Simulation summary

GaN(0001), with NH2 on three in four of the top Ga atoms and NH3 on the rest, etch step *Ga + *NH2 + HF(g) → *Ga-F + NH3(g) (HF turning NH2 into NH3), 1.05 nm² cell by r2SCAN+rVV10 (remark: the polar slab has an unscreened field) -> Ga-F distance in the product between the atoms that were meant to bond 3.59 Å